Computed values

- Y2C (10-14) (R-3m)/AlInN2 (110) (Pmc21) [wurtzite (10-10)] interface: r²SCAN+rVV10 (remark: this method failed a lab check: work of separation) work of separation 2.10 J/m²
- ZnAl2Se4 (100) (I-4)/TiP2S6 (100) (Fdd2) interface: r²SCAN+rVV10 work of separation 0.341 J/m², shortest nearest-neighbour distance across the interface 2.30 Å, interface dipole potential 0.369 eV
- P63/mmc Zr2N2S(0001) on I41/amd ThSiO4(100): r²SCAN+rVV10 work of separation 1.46 J/m², shortest nearest-neighbour distance across the interface 2.09 Å, interface dipole potential 0.138 eV
- LiPd (10-10) (P-6m2)/KMgH3 (110) (Pm-3m) interface: r²SCAN+rVV10 (remark: this method failed a lab check: work of separation) work of separation 1.98 J/m²
- InGaO3 (10-12) (P63/mmc)/Ba3As14 (001) (P21/c) interface: r²SCAN+rVV10 work of separation 0.724 J/m², shortest nearest-neighbour distance across the interface 1.82 Å, interface dipole potential 0.271 eV
- Li (110) (Im-3m)/Ti2GaN (10-10) (P63/mmc) interface: r²SCAN+rVV10 work of separation 1.29 J/m², shortest nearest-neighbour distance across the interface 2.11 Å, work function difference (film minus the substrate) -0.804 eV
- BAs (110) (F-43m)/BiVO4 (110) (C2/c) interface: r²SCAN+rVV10 work of separation 0.746 J/m², shortest nearest-neighbour distance across the interface 1.41 Å, interface dipole potential 0.891 eV
- R-3m BaGeF6(10-10) on I23 Bi12GeO20(100): r²SCAN+rVV10 work of separation 0.423 J/m², shortest nearest-neighbour distance across the interface 2.63 Å, interface dipole potential 0.200 eV
- P4/nmm PrOI(001) on P63/mmc SrCuAs(10-10): r²SCAN+rVV10 work of separation 0.403 J/m², shortest nearest-neighbour distance across the interface 2.76 Å, interface dipole potential -0.330 eV
- HfSiO4 (101) (I41/amd)/BeTe (110) (F-43m) interface: r²SCAN+rVV10 work of separation 0.512 J/m², shortest nearest-neighbour distance across the interface 1.52 Å, interface dipole potential -0.682 eV
- Sn(100) on Sr-ended SrHfO3(010) (orthorhombic perovskite structure): r²SCAN+rVV10 (remark: this method failed a lab check: a work of adhesion's change between two substrates) work of separation 0.610 J/m², W_ad (capped at 2γ_metal) 0.612 J/m², contact angle (CA) 88.3 °
- W2C (010) (Pbcn)/MgV2O6 (001) (C2/m) interface: r²SCAN+rVV10 (remark: this method failed a lab check: work of separation) work of separation 2.35 J/m²